{"formula": "TaN(001)/a-Al₂O₃/TaN(001) MIM stack with an additional O areal density of 4.8 nm⁻²", "case": "interface #1", "xc": "r2SCAN", "remark": "one small model of the interface; the same calculation in HSE06 failed its lab check on electron barriers", "hole injection barrier from the electrode Fermi level into the oxide valence band [eV]": 3.16}